Au5HBr4 (I4/mmm)
functional: r²SCAN+D3(BJ)
computed smallest direct gap: 0.150 eV

Ta2Nb2AsP3 (Cm), +1.2% biaxial strain in the (010) plane
functional: PET-MAD-S 1.6 (machine-learned potential)
energy relative to the unstrained cell: 4.358 meV/atom
mean in-plane stress, positive in tension: 3.499 GPa

InGa3O6 (Cm), +2.4% uniaxial strain along [001]
functional: DFT (PBE)
remark: doubtful: the differences between the cells may be largely numerical noise or rounding
mean electron effective mass: 0.20 m_e

Al4P2AsSb (P-42m)
functional: MACE-MPA-0+D3(BJ) (machine-learned potential)
remark: without LO-TO splitting
highest zone-center phonon frequency: 391 cm-1

NbReS4, free-standing 2D crystal
functional: r2SCAN meta-GGA
mean electron effective mass: 0.85 m_e

NbCrFe (Cm)
functional: DFT (PBE)
formation energy: -0.07 eV/atom

TiCo2Al (P4/mmm)
functional: DFT (PBE)
bulk modulus: 172 GPa

InGaAlP3 (Cm)
functional: PET-MAD-S 1.6 (machine-learned potential)
formation energy: -0.53 eV/atom